{"formula": "α-cristobalite SiO2(101) slab with single (Q3) silanols at a coverage of 4.9 nm⁻²", "case": "C atom (in C2H5Cl3Mo; bonded to 2 H, C and Mo) of the adsorbed product of the step O-MoCl4* + BEt3 → O-MoEtCl3* + BEt2Cl (earlier: MoCl5 binds at O-H and loses Cl as HCl), areal coverage of 0.61 per square nanometer", "xc": "r2SCAN on r2SCAN+rVV10 geometries", "remark": "the product may have lower forms", "initial-state Bader charge of C (no core hole) [e]": -0.23, "final-state Bader charge of C, including the core-hole charge [e]": -1.14, "adsorbate's uptake of Bader electrons in response to core ionisation (overstates the charge transfer)": 0.18}